First-principles data

formula & case & theory & remark & result \\
\hline
hydroxylated α-cristobalite SiO$_{2}$(101) with 4.9 single silanols per nm² & reaction O-Fe(C5H5)* + NH3 → O-Fe(NH2)* + CpH (co-reactant's ligand exchange; following O-H* + FeCp2 → O-Fe(C5H5)* + CpH; the grafted Fe is bonded to one O and one OH of the surface), cell cross-section 1.63 nm² parallel to the surface & transition-state theory on RPBE//r²SCAN+rVV10 & r2SCAN+rVV10 missed its lab check on barriers; a lower path may exist & log10 of the rate constant of crossing the barrier in s⁻¹ (from the adsorbed state, 400 °C) 3.3 \\
MoO$_{2}$Br$_{2}$* ⟶ MoO$_{2}$Br* + Br* on a 7.4 nm⁻² Br-precovered, Si-terminated Mo$_{3}$Si(110) surface & 1.35 nm² of surface per periodic cell & harmonic transition-state theory on optB88-vdW//rev-vdW-DF2 & the same calculation in rev-vdW-DF2 missed its lab check on clean surfaces' barriers; only an estimate, as no saddle converged; may be too fast, as any rise to the separated fragments isn't counted & log10 of the forward rate constant in s⁻¹ (200 °C) -7.7; log10 of the forward rate constant in s⁻¹ (300 °C) -4.6; log10 of the forward rate constant in s⁻¹ (400 °C) -2.4; log10 of the reaction probability per collision from the gas (300 °C, if the layer doesn't block it) -17.5 \\